amorphous InGaZnO4 (cooled at 270 K/ps), Ga atom (bonded to 4 O at 1.77 to 1.89 Å), defect-free, quenched sample 3
functional: LAK on r²SCAN geometries
remark: such values missed their lab check; a learned potential made the glass
⁷¹Ga NMR quadrupolar coupling parameter C_Q: -23.6 MHz